Calculated properties

* diamond-cubic Ge (Fd-3m), Cd on Ge's site, at the measured lattice, charge -1, spin 1/2, about Cs symmetry, nucleus: Ge with 4 Ge at 2.43 to 2.46 Å, 6.28 Å from the atom with the most spin: r2SCAN on HSE06 geometries (remark: probably depends on the cell's size; sensitive to the k-mesh; the isotropic part lacks core polarization) ⁷³Ge isotropic HF parameter a -2.20 MHz, ⁷³Ge anisotropic hf coupling A_aniso (A∥ = A_iso + 2A_aniso) -0.98 MHz
* rutile GeO₂ (P4₂/mnm), Ir-for-Ge substitution, charge 0, spin 1/2, about D2h symmetry, nucleus: Ge with 6 O at 1.88 to 1.91 Å, 3.44 Å from the atom with the most spin, mean of 4 alike: DD-PBE0 on HSE06 geometries (remark: the isotropic part lacks core polarization) ⁷³Ge isotropic HF parameter a 0.87 MHz, ⁷³Ge anisotropic hf coupling A_aniso (A∥ = A_iso + 2A_aniso) -0.04 MHz
* zinc-blende SiGe (F-43m), Nb on Si's site, an ordered alloy, charge 0, spin 1/2, about D2d symmetry, nucleus: Ge with 3 Si at 2.39 to 2.40 Å and 1 Nb at 2.54 Å, 2.54 Å from the atom with the most spin, mean of 4 alike: DD-PBE0 on HSE06 geometries (remark: the isotropic part lacks core polarization) ⁷³Ge isotropic HF parameter a 13.0 MHz, ⁷³Ge anisotropic hf coupling A_aniso (A∥ = A_iso + 2A_aniso) 0.64 MHz